[MVS] Sr4IrO6 [R-3c] (remark: doubtful: the run may have ended in a false, metastable or unconverged electronic or spin state): maximum spin magnetic moment on a single atom = 0.029 μ_B
[DFT-r2SCAN] (10-10) VLaN2 surface [P3121], 11.2 Å thick (remark: doubtful): WF = 3.07 eV